Simulation summary

| Crystal | Symmetry | Case | Theory | Remark | Result |
|---|---|---|---|---|---|
| a-InGaZnO (In:Ga:Zn = 5:1:6) | - | O atom (neighbours Zn at 1.91 Å (which has 4 O), Zn at 1.97 Å (4 O), Zn at 2.01 Å (5 O), In at 2.30 Å (6 O); 2.37 Å from the defect) with the most spin in its sphere at interstitial H (charge 0; as H on metal; nearest metals Zn at 1.6 Å, Zn at 1.8 Å, Zn at 2.4 Å, Zn at 3.2 Å and Zn at 3.3 Å) | DFT (r2SCAN) | a learned potential made the glass; the structure isn't a minimum in HSE06; this form is never the stable one in HSE06 | net s spin on the atom (in its PAW sphere) 0.005 electrons; net p spin on the atom (in its PAW sphere) 0.205 electrons |
| gas-phase ion-pair process e⁻ + SiCl$_{3}$(SH) → SiCl$_{3}$⁺ + SH⁻ + e⁻ | - | - | r2SCAN-D4//ωB97X-D3(BJ) | not checked against measurements | thermochemical threshold energy at 0 K 9.39 eV |
| bare (110)-oriented molybdenum surface | - | Mo atom (in ClMoO; bonded to O and Cl, and to 3 Mo of the surface) of reacted MoOCl4 (split into ClMoO (on Mo) and 3 × Cl (on Mo)), coverage 0.89 per nm² | PBEsol ΔSCF on r2SCAN+rVV10 geometries | not checked against measurements; other products may be lower; less sure for a transition metal in a compound | core-level Mo 3d5/2 binding-energy shift (relative to Mo bonded to O and 4 Cl in gaseous MoOCl4, after adding the adsorbate-free surface's work function) -7.28 eV |
| amorphous InGaZnO$_{4}$ generated with a cooling rate of 3 K/ps | - | Ga atom (bonded to 5 O; 3.93 Å from the defect) at an O vacancy holding two H (charge 0; as two H on metals; the missing O was bonded to 1 In, 1 Ga and 2 Zn; nearest metals Ga at 1.9 Å, Zn at 2.2 Å, In at 2.4 Å, Zn at 2.5 Å and Ga at 3.5 Å) | DFT (r2SCAN) | such values missed their lab check; a learned potential made the glass | quadrupole coupling C_Q of ⁷¹Ga 16.3 MHz; field-gradient asymmetry η 0.47 |
| isolated system of one neutral strontium atom and one neutral cadmium atom | - | lowest electronic state found, head-on collision, by centre-of-mass energy | scalar-relativistic PBE0 | not checked against measurements | distance of closest approach (at 1000 eV) 0.683 Å; distance of closest approach (at 3000 eV) 0.4805 Å |
| SiOC(CH3)(CHC(CH3)(O)) adsorbed on Pt(111) | - | - | r2SCAN+rVV10//rev-vdW-DF2 | the same calculation in rev-vdW-DF2 missed its lab check; some starts fell apart, so it may be short-lived | formation energy (against CH4(g), H2O(g), SiH4(g) and H2(g)) 2.43 eV |
| β-Si$_{3}$N$_{4}$ (0001) slab with 6.0 surface NH$_{2}$ and 6.0 surface NH per square nanometer | - | etch step (*N)2SiF2 + HCl(g) → (*N)SiClF2 + *NH (HCl breaking the Si-N back bond; once the site has reacted with 1 HF; the site also has a dative bond to *NH2), 1.50 nm² cell | r2SCAN+rVV10 | - | length of the new Si-Cl bond in the product 2.47 Å; length of the new N-H bond in the product 1.02 Å |
| the (211) twin boundary in C11b WSi2 | - | - | DFT (PBEsol) | not checked against measurements | work of separation 3.68 J/m² |
| amorphous indium zinc oxide with an atomic In:Zn ratio of 1:3 | - | Zn atom (neighbours O at 1.91, 1.92 and 2.00 Å; nearest metal Zn at 3.00 Å; 2.01 Å from the defect) at an O vacancy (charge +1; the missing O was bonded to 1 In and 3 Zn; nearest metals Zn at 1.9 Å, Zn at 2.0 Å, Zn at 2.4 Å, In at 2.6 Å and Zn at 3.1 Å) | LAK on r2SCAN geometries | a learned potential made the glass; it may ionize in a larger cell; this form is never the stable one in HSE06 | net s spin on the atom (in its PAW sphere) 0.030 electrons; net p spin on the atom (in its PAW sphere) 0.035 electrons; net d spin on the atom (in its PAW sphere) 0.008 electrons |
| α-cristobalite SiO2(101) with 4.9 Si-CH3 per nm² | - | band of the antisymmetric C-H stretch of CH3 bonded to Si (16 modes per cell), 1.6 nm² cell | rev-vdW-DF2 | - | mean length of the stretching bonds 1.101 Å |
| Co | P6$_{3}$/mmc, No. 194 | free-standing (0001) slab, 2.97 nm thick,, 15 atomic layers | r2SCAN on rescaled PBEsol geometries | - | density of states at the Fermi level 0.698 states/(eV atom) |
| reaction SiFI* → SiI* + F* on Si-terminated ZrSi2(021) (axes c < a < b) | - | - | RPBE//rev-vdW-DF2 | not checked against measurements | reaction energy (each species adsorbed separately) -0.38 eV |
| gaseous OsCl3⁺ | - | triplet, cation of: osmium trichloride | ωB97M-V//ωB97X-D3(BJ) | the singlet is spin-contaminated, so the true gap is probably about twice this | electronic energy of the singlet relative to the triplet 0.36 eV |
| amorphous Ga-Zn oxide (Ga:Zn = 5:1) | - | Ga atom (neighbours O at 1.80, 1.84, 1.89 and 1.91 Å; nearest metal Ga at 2.88 Å; 3.98 Å from the defect) at interstitial H (charge 0; as H on metal; nearest metals Zn at 1.9 Å, Ga at 1.9 Å, Ga at 2.2 Å, Ga at 2.9 Å and Zn at 2.9 Å) | DFT (r2SCAN) | a learned potential made the glass; this method's Ga and In couplings were 30 to 70% too small in two measured radicals; the isotropic part lacks core polarization; this form is never the stable one in HSE06 | isotropic ⁶⁹Ga hyperfine coupling 36.6 MHz; principal ⁶⁹Ga hyperfine value (smallest in size) 31.6 MHz; principal ⁶⁹Ga hyperfine value (middle in size) 32.0 MHz; principal ⁶⁹Ga hyperfine value (largest in size) 46.3 MHz |
| H-covered Si0.5Ge0.5(001)-2×1, strained to the lattice of Si (−2.0%) | - | reaction H* + H* → H2(g) (recombinative desorption) at the two atoms of one dimer (Ge-H and Ge-H), 2.36 nm² cell | transition-state theory on HSE06-D3(BJ)//r2SCAN+rVV10 with a ωB97M-V cluster correction | r2SCAN+rVV10 missed its lab check on barriers; a higher saddle may lie on the way; one random arrangement of the alloy; other bonds change too; the surface rearranged as it relaxed | log10 of the rate constant of crossing the barrier in s⁻¹ (400 °C) -4.5; log10 of the rate constant of crossing the barrier in s⁻¹ (600 °C) -0.3; log10 of the rate constant of crossing the barrier in s⁻¹ (800 °C) 2.3; log10 of the rate constant of crossing the barrier in s⁻¹ (1000 °C) 4.1 |
| bare monoclinic WO3(001) | - | ordered monolayer of the thiol C11H22S (R-SH → RS* + H*, R = undec-10-enyl, H* on a surface anion) | BEEF-vdW on rev-vdW-DF2 geometries | not checked against measurements; a small difference, which magnifies errors; at one density or more, protons moved, so the layer isn't quite the equation's product | reaction energy per added molecule (on going from 1.84 to 3.69 per nm², negative if favourable) -1.2 eV |
| protolytic elimination of HCl from SnCl$_{4}$ + HI to form SnCl$_{3}$I in the gas phase | - | - | ωB97X-D3(BJ) | - | activation entropy at 298 K and 1 bar (from separated reactants, singlet path) -132.9 J/(mol K); zero-point contribution to the activation enthalpy (from separated reactants, singlet path) -2.5 kJ/mol |
| gaseous WHCp2 | - | - | ωB97M-V//ωB97X-D3(BJ) | - | ground-state spin multiplicity 2 |
| wurtzite AlN alloyed with Y at 8.33% of the cation sites | - | (0001) film at -3% biaxial strain, one quasi-random Al44Y4N48 cell | DFT (LDA) | not checked against measurements | longitudinal sound speed along c at open circuit 10.46 km/s |
| single Cu adatom on Cu(111) with 3% in-plane biaxial tension | - | - | r2SCAN+rVV10 | - | distance to the nearest Cu atom (at the easiest hop's saddle) 2.29 Å; height above the clean surface's outermost atom (at the easiest hop's saddle) 1.75 Å; Bader charge (at the easiest hop's saddle) 0.01 e; magnitude of its Hirshfeld spin moment (at the easiest hop's saddle) 0.00 μB |
| aqueous cleavage of the Si-O bond of SiH2(SiH3)-OH (a cluster model of silicon) by F⁻ | - | 3 further explicit waters, etchant at 1 mol/L, associative path | r2SCAN-D4/SMD//B3LYP-D4 | this method missed its lab check; the change with temperature is unreliable; rough, as its top isn't a saddle | log10 of the Eyring rate per bond in s⁻¹ (80 °C, 1 mol/L of etchant) 0.1 |
| gas-phase DEA reaction MoH$_{2}$Cl$_{4}$ + e⁻ → MoH$_{2}$Cl$_{3}$ + Cl⁻ | - | - | B2GP-PLYP-D3(BJ)//ωB97X-D3(BJ) | not checked against measurements; the neutral has a lower form | thermochemical threshold energy at 0 K -1.44 eV |
| Al-terminated Al$_{3}$Ta(110) with one Al atom in the surface plane replaced by O | - | O relaxes off the site | r2SCAN+rVV10 on rescaled rev-vdW-DF2 geometries | the same calculation in rev-vdW-DF2 missed its lab check on pure metals | substitution energy (O taken from gaseous H2O minus H2, Al returned to solid Al) 0.39 eV; segregation energy (from the like site 5.3 Å deep, negative if this site is favored) -2.18 eV |
| reaction H2* + F* → HF* + H* on Ru/Si-terminated CsCl-type RuSi(110) | - | - | r2SCAN+rVV10//rev-vdW-DF2 | the same calculation in rev-vdW-DF2 missed its lab check | activation barrier from the separately adsorbed reactants 0.98 eV |